According to scalar-relativistic r2SCAN, a single gas-phase pair of neutral Mo and Bi atoms (pair potential normalized to the Coulomb repulsion of the bare nuclei, lowest electronic state obtained) (remark: not checked against measurements; lacks spin-orbit coupling, which matters here) has a screening function (2 Å apart) of 0.000132, a screening function (2.2 Å apart) of -3.57e-06 and a screening function (2.4 Å apart) of -6.51e-05.